Formula, Case, Functional, Remark, Result
methylated silica glass (SiCOH) with equal numbers of methyl groups and Si atoms (simulation cell Si₂₂C₂₂O₃₃H₆₆), "reaction Si-CH3 + HBr → Si-Br + CH4 of one molecule with one Si-CH3 bond, at one 1.85 Å bond picked for a low product, with the attacked Si bonded to 2 O and 2 C, and the leaving C to 3 H and 1 Si at angles of 111°, 111° and 112° to the bond, before the molecule comes", r²SCAN+rVV10, the glass is a bond-switching model, Bader charge of the attacked Si 3.04 e; Bader charge of the leaving C -0.73 e
"BPSG (Si₂₈B₆P₄O₇₅ model, Si:B:P = 14:3:2)", "reaction Si-O + HBr → Si-Br + H-O of one molecule with one Si-O bond, at one 1.61 Å bond picked as typical, with the attacked Si bonded to 4 O, and the leaving O to 2 Si at an angle of 150° to the bond, at the transition state", r²SCAN+rVV10, the glass is a bond-switching model, Bader charge of the attacked Si 3.18 e; Bader charge of the leaving O -1.53 e; Bader charge of the molecule's Br -0.65 e; Bader charge of the transferred H 0.65 e